Computed values

Si<sub>3</sub>N<sub>4</sub> with an overlayer of SiO<sub>2</sub>, added Cl atom (bonded to 1 Si at 2.02 Å; 1.0 Å into the amorphous SiO2 from the interface) at a Si dangling bond (backed by two N and one O) with added Cl (charge 0; 0.1 Å into the amorphous SiO2 from the interface) in a stack / HSE06 ΔSCF (remark: atoms' shifts narrowly missed their lab check; one small model of the interface) / Cl 2p3/2 peak position (binding energy, amorphous Si<sub>3</sub>N<sub>4</sub> VBM at zero, calibrated to one experimental peak) 197.79 eV
zinc-blende InP (F-43m), interstitial Mn / r²SCAN+rVV10 / QTAIM charge of the Mn atom with the defect in the +2 charge state 0.98 e / QTAIM charge of the Mn atom with the defect in the +1 charge state 0.77 e
a-SiO<sub>2</sub> (4.1 OH/nm²), reaction O-[C5H13O2Si]* + HfI4 → O-HfI3* + [C5H13O2Si]I at a full inhibitor layer of trimethoxy(propyl)silane (bound by Si(nPr)(OMe)3 + H* → SiC5H13O2* + CH4O; 2.8 per nm²), 1.45 nm² surface unit cell, gas-phase pressure of 10 Pa / transition-state theory on ωB97M-V//r²SCAN+rVV10 (remark: not checked against measurements; a higher saddle may lie on the way; an unconfirmed saddle; one patch of a glass that a learned potential made; the separated products may be too high; the slab has a lower form; with estimated vibrations) / log10 of the site-normalised net rate (s⁻¹) at 150 °C, parallel reactions not considered -23.9 / log10 of the site-normalised net rate (s⁻¹) at 250 °C, parallel reactions not considered -19.5 / log10 of the site-normalised net rate (s⁻¹) at 350 °C, parallel reactions not considered -16.6
gaseous C2F3, name: trifluorovinyl radical / binary-encounter-Bethe (BEB) theory on Hartree-Fock orbitals with an ωB97M-V threshold / peak value of the total electron ionisation cross-section Q<sub>ion</sub> 5.76 Å²
the gas-phase ion-pair formation e⁻ + ZrCl2(OiPr) → ZrCl(OiPr)⁺ + Cl⁻ + e⁻ / ωB97M-V//ωB97X-D3(BJ) (remark: not checked against measurements) / reaction threshold energy from thermochemistry at 0 K 8.10 eV
InGaZnO<sub>4</sub> (amorphous, initially bare) after O → S substitution at 3.4 nm⁻², reaction O(surface) + H2S(g) → S(surface) + H2O(g), 1.16 nm^2 surface supercell / HSE06//r²SCAN+rVV10 (remark: not checked against measurements; one patch of a glass that a learned potential made) / mean ΔE<sub>rxn</sub> from zero up to this coverage -1.26 eV / mean differential reaction energy over the coverage step from 1.7 per nm² to this coverage -1.08 eV
ring C–H scission of adsorbed ethylcyclopentadiene to adsorbed EtCp and H on the (211) face of Rh, EtCpH: 1-ethylcyclopentadiene / rev-vdW-DF2 (remark: this method missed its lab check) / transition-state energy relative to the adsorbed reactant 0.55 eV / saddle-point energy with respect to the gaseous reactant -2.41 eV
bare NiSi(010), in the setting Pnma, whose b is the shortest axis, C atom (in C2F3O; bonded to 3 F and C) of reacted CF3COOH (split into OH (on Si) and C2F3O (on Ni and Si)), coverage 0.89 per nm² / RPBE ΔSCF on r²SCAN+rVV10 geometries (remark: its lab check passed, but had no case like this; the thin slab distorts; the surface is metastable, as it has a lower form; other products may be lower) / carbon 1s electron binding energy below the Fermi level after calibration against a single experimental peak 290.71 eV
bare Ru(0001), reaction HfCp(OMe)3 → Hf(C5H5)(OMe)2* + OMe* (HfCp(OMe)3 = (cyclopentadienyl)trimethoxohafnium), 1.01 nm² cell, gas at 10 Pa / transition-state theory on rev-vdW-DF2//r²SCAN+rVV10 (remark: this method missed its lab check on sticking probabilities; the product can fall back, so it assumes a further step that takes 1 s; with estimated vibrations) / log10 of the site-normalised net rate (s⁻¹) at 150 °C, parallel reactions not considered -0.4 / log10 of the site-normalised net rate (s⁻¹) at 250 °C, parallel reactions not considered -0.5 / log10 of the site-normalised net rate (s⁻¹) at 350 °C, parallel reactions not considered -0.8 / log10 of the site-normalised net rate (s⁻¹) at 450 °C, parallel reactions not considered -3.2
the gas-phase reaction V(NEtMe)4 + HF → VF(NEtMe)3 + HNEtMe / transition-state theory on PBE0-D3(BJ) (remark: not checked against measurements; the reactants first form a complex; the barrier from the reactants' complex may be much higher) / log10 of the rate per molecule in s⁻¹ at a co-reactant partial pressure of 100 Pa and 200 °C 5.4 / log10 of the rate per molecule in s⁻¹ at a co-reactant partial pressure of 100 Pa and 300 °C 4.7 / log10 of the rate per molecule in s⁻¹ at a co-reactant partial pressure of 100 Pa and 400 °C 4.3
third transition state in the aqueous cleavage of the Si-O bond of Si(OH)3-OSiF3 (a cluster model of SiO2) by water, 3 further explicit waters, in pure water, associative path; at this point: Si-O breaks / ωB97M-V/SMD//B3LYP-D4 / WBI(Si–O_leaving) 0.21 / IAO partial charge of the central Si 1.91 e / IAO charge on the leaving O -1.02 e
zinc-blende silicon carbide, S<sub>C</sub>, each chemical potential set to the energy per atom of the pure element / r²SCAN with HSE06 band edges (remark: not converged with the cell's size; not checked against measurements) / formation energy for E<sub>F</sub> in the middle of the band gap 0.85 eV / favored charge state for the Fermi level at the gap center 2 e
gas-phase dissociation BH(NEt2) → BH + NEt2 / ωB97M-V//ωB97X-D3(BJ) (remark: not checked against measurements) / bond dissociation energy at 0 K 4.51 eV
C (carbon) (Fd-3m, cubic), isotropic in-plane tensile strain, (110) orientation, out-of-plane lattice spacing optimized / DFT-PBEsol (remark: not checked against measurements) / theoretical biaxial strength at the first true-stress peak 93.7 GPa / engineering strain at the ideal biaxial strength 16 %
the gas-phase reaction SbCl3(C2H4) → SbCl3 + C2H4 / r²SCAN-D4//PBE0-D3(BJ) (remark: not checked against measurements; a ligand is only loosely held) / enthalpy of bond dissociation at 298 K 14.0 kJ/mol
zinc-blende SiGe, Ge<sub>i</sub>, an ordered alloy, charge +1, spin 1/2, about Cs symmetry, nucleus: Si with 4 Ge at 2.40 to 2.41 Å, 4.58 Å from the atom with the most spin, mean of 2 alike / r²SCAN on HSE06 geometries (remark: this charge is never the stable one; the isotropic part lacks core polarization) / ²⁹Si isotropic hyperfine coupling constant -63.3 MHz / anisotropic ²⁹Si hyperfine constant b (A∥ = a + 2b) -2.48 MHz